[PBE] ordered Zr₀.₇₅Ti₀.₂₅N in Pm3̄m, cubic, hafnium incorporated on the titanium sublattice (Hf_Ti), site fraction 1/4: near-Fermi-level density of states (DOS, window half-width ≈ 0.4 eV) = 0.362 states/eV per atom
[PBE] MgBe₄Au₃ in R3, rhombohedral, neutral vacancy on the magnesium sublattice (V_Mg), supercell of 32 atoms: near-Fermi-level density of states (DOS, window half-width ≈ 0.4 eV) = 0.238 states/eV per atom
[rSCAN] TaNbTiN₃ in P6̄m2, hexagonal: near-Fermi-level density of states (DOS, window half-width ≈ 0.4 eV) = 0.349 states/eV per atom
[LDA] Ga3Te4 in Fd-3m, Zn substituting for Ga (4-fold site), 8.33% Zn: near-Fermi-level density of states (DOS, window half-width ≈ 0.4 eV) = 0.294 states/eV per atom
[AM05] rutile VO2 in P42/mnm, neutral V vacancy, 24-atom cell: near-Fermi-level density of states (DOS, window half-width ≈ 0.4 eV) = 0.393 states/eV per atom, spin polarisation in the vicinity of the Fermi level = 5.02 %, maximum atom-resolved spin moment = 0.169 μB
[r2SCAN] InBi in F4̄3m, cubic, mercury incorporated on the indium sublattice (Hg_In), site fraction 1/16: near-Fermi-level density of states (DOS, window half-width ≈ 0.4 eV) = 0.211 states/eV per atom
[PBE] HfZr₂N₃ in Immm, orthorhombic, carbon incorporated on the nitrogen sublattice (C_N) (site 1 of 2), 6.67% C substitution (remark: doubtful: the k-mesh, or the interpolation on it, may be too coarse): near-Fermi-level density of states (DOS, window half-width ≈ 0.4 eV) = 0.323 states/eV per atom
[PBE] Ni₃Al₄ in P1̄, triclinic, neutral vacancy on the nickel sublattice (V_Ni) (8-fold site), supercell of 35 atoms: near-Fermi-level density of states (DOS, window half-width ≈ 0.4 eV) = 0.496 states/eV per atom
[LDA (VWN)] RuNi in R3̄m, rhombohedral: near-Fermi-level density of states (DOS, window half-width ≈ 0.4 eV) = 1.440 states/eV per atom
[LDA+SOC] TaWS₃Se in P3m1, trigonal, antimony incorporated on the sulfur sublattice (Sb_S) (site 3 of 6), 16.7% Sb substitution: near-Fermi-level density of states (DOS, window half-width ≈ 0.4 eV) = 0.301 states/eV per atom
[PBE] InNa₃O₂ in Pmmm, orthorhombic, cadmium incorporated on the indium sublattice (Cd_In), site fraction 1/4: near-Fermi-level density of states (DOS, window half-width ≈ 0.4 eV) = 0.216 states/eV per atom
[PBE] TiTa3Nb2N6 in Pm, neutral Ta vacancy (site 3 of 3), 24-atom cell (remark: doubtful: the average over energy may be far from the value at the Fermi level itself, and can even change the other way): near-Fermi-level density of states (DOS, window half-width ≈ 0.4 eV) = 0.272 states/eV per atom